Computed values

Li$_2$PbO$_3$ (lithium metaplumbate) [#36] by GGA-PBEsol → formation energy per atom -1.46 eV atom⁻¹
rutile germania, +1.6% uniaxial strain along [100] by GGA-PBEsol → harmonic mean of the directional hole effective masses 1.436 mₑ, elastic strain energy 1.193 meV/atom, uniaxial stress (+ tensile, − compressive) 2.759 GPa
fcc scandium dihydride by GGA-PBE → N(E) within ~0.2 eV of E$_F$ 0.243 states/eV per atom, Fermi velocity averaged over the Fermi surface 5.472 10⁵ m/s, orientationally averaged unscreened plasma frequency 4.643 eV, direction-averaged ρλ 12.73 10⁻¹⁶ Ω m²
Cd4S2TeSe [P1] by GGA-PBEsol → CBM effective mass 0.07 mₑ